[r²SCAN+rVV10] freestanding rutile-type TiO2 (P42/mnm) nanosheet with (100) faces and a thickness of 6 cation layers, 2×2 cell, with 3 HCl taken up on each face per 54 Å² cell (remark: not checked against measurements): σ_surf along the 5.90 Å cell vector (tension-positive convention) = -1.71 N/m, surface stress τ transverse to the 5.90 Å unit-cell edge (τ > 0 tensile) = -1.28 N/m, absolute shear surface stress along the 5.90 Å lattice vector = 0.00 N/m